Computed values

formula  system  theory  remark  result
α-cristobalite SiO2(101) with 4.9 single silanols per nm²  band of the O-H stretch of weakly hydrogen-bonded OH bonded to Si (one mode per cell) at the reacting site after the step O-H* + SiMe2(NMe2)2 → O-SiMe2(NMe2)* + HNMe2, 1.6 nm² cell  PBEsol  the product may have lower forms  mean internuclear distance r of the bonds taking part in the stretch 0.982 angstrom
Si(100)-(2×1), with one OH and one H on each dimer, and every OH on the same side of the row  band of the Hf-O stretch of O bonded to Hf and Si (mixed with the motion of the slab's own bonds; one mode per cell) at the reacting site after the step O-H* + Hf(NEtMe)4 → O-Hf(NEtMe)3* + HNEtMe, 1.2 nm² cell  PBEsol  the product may have lower forms  mean internuclear distance r of the bonds taking part in the stretch 1.959 angstrom
hydroxylated β-Ga$_2$O$_3$(010) surface with 5.8 terminal and 5.8 bridging OH groups per nm²  band of the Ga-O stretch of OH bonded to Ga (the 3rd highest in wavenumber of 3 such; 2 modes per cell), slab model with a cell area of 1.4 nm²  rev-vdW-DF2  -  mean internuclear distance r of the bonds taking part in the stretch 1.924 angstrom
β-Si3N4(0001) with 6.0 NH2 and 6.0 NH per nm²  band of the symmetric N-H stretch of NH2 bonded to Hf (one mode per cell) at the reacting site after the step N-HfCl3* + NH3 → N-HfCl2(NH2)* + HCl (earlier: HfCl4 binds at N-H and loses Cl as HCl), 1.5 nm² cell  r2SCAN+rVV10  the product may have lower forms  mean internuclear distance r of the bonds taking part in the stretch 1.017 angstrom; bond-parallel Cartesian force constant k$_∥$ between the two bonded atoms 40.2 eV/Å²
H/Ge(110) (H-capped everywhere but the reacting site)  band of the antisymmetric Ge-H stretch of GeH3 bonded to Ge (2 modes per cell) at the reacting site after the step GeH4(g) → GeH3* + H* (at two bonded surface atoms (bare Ge and bare Ge)), slab model with a cell area of 1.4 nm²  rev-vdW-DF2  the product may have lower forms  mean internuclear distance r of the bonds taking part in the stretch 1.541 angstrom
hydroxylated monoclinic HfO2(-111), with 2.3 terminal OH and 2.3 bridging OH per nm²  band of the O-H stretch of OH bonded to two Hf (one mode per cell) at the reacting site after the step OH* + EtSH → SEt* + H2O, 1.3 nm² cell  rev-vdW-DF2  the product may have lower forms  mean internuclear distance r of the bonds taking part in the stretch 0.973 angstrom
α-Al$_2$O$_3$(0001) (hydroxylated, bridging OH: 15.3 nm⁻²)  band of the antisymmetric Mo-F stretch of F bonded to Mo (mixed with the bend of OH bonded to two Al; 2 modes per cell) at the reacting site before the step O-H* + O-MoF5* → (O)2MoF4* + HF (earlier: MoF6 binds at O-H and loses F as HF), slab model with a cell area of 1.4 nm²  r2SCAN+rVV10  -  mean internuclear distance r of the bonds taking part in the stretch 1.878 angstrom; bond-parallel Cartesian force constant k$_∥$ between the two bonded atoms 19.4 eV/Å²
clean (0001) surface of ruthenium  band of the antisymmetric Mo-F stretch of F bonded to Mo and Ru (one mode per cell) at the reacting site after the step MoF6 → MoF5* + F*, slab model with a cell area of 1.0 nm²  rev-vdW-DF2  the product may have lower forms  mean internuclear distance r of the bonds taking part in the stretch 2.001 angstrom